Calculated properties

Task: estimate the r2SCAN result for monoclinic Ag2GeS3 (space group No. 9) (+0.5% biaxial strain parallel to (010)).
Answer: lowest optical phonon at the zone centre (negative if imaginary) 20.69 cm⁻¹